When NaMgBi in No. 129 is calculated with PBEsol, the C<sub>33</sub> is 46.22 GPa, the C<sub>44</sub> is 10.75 GPa, the Poisson's ratio (Voigt–Reuss–Hill average) is 0.270, the longitudinal sound velocity v<sub>l</sub> (polycrystalline) is 2.995 km/s, the polycrystalline shear wave velocity is 1.682 km/s and the Debye temperature from elastic constants is 182.4 K. When Li<sub>3</sub>As in No. 194 (at the lattice parameters of Li<sub>3</sub>Sb) is calculated with PBE, the C<sub>33</sub> is 47.70 GPa, the C<sub>44</sub> is 12.07 GPa, the Poisson's ratio (Voigt–Reuss–Hill average) is 0.156, the longitudinal sound velocity v<sub>l</sub> (polycrystalline) is 3.982 km/s, the polycrystalline shear wave velocity is 2.541 km/s and the Debye temperature from elastic constants is 307.7 K. When Cd<sub>2</sub>ZnTe<sub>3</sub> in No. 119 is calculated with LDA+U, the C<sub>33</sub> is 63.64 GPa, the C<sub>44</sub> is 24.59 GPa, the Poisson's ratio (Voigt–Reuss–Hill average) is 0.337, the longitudinal sound velocity v<sub>l</sub> (polycrystalline) is 3.472 km/s, the polycrystalline shear wave velocity is 1.724 km/s and the Debye temperature from elastic constants is 183.5 K. When InAlSb<sub>2</sub> in No. 156 is calculated with PBE, the C<sub>33</sub> is 88.33 GPa, the C<sub>44</sub> is 18.92 GPa, the Poisson's ratio (Voigt–Reuss–Hill average) is 0.268, the H<sub>V</sub> (empirical estimate) is 3.485 GPa, the longitudinal sound velocity v<sub>l</sub> (polycrystalline) is 3.887 km/s and the polycrystalline shear wave velocity is 2.189 km/s.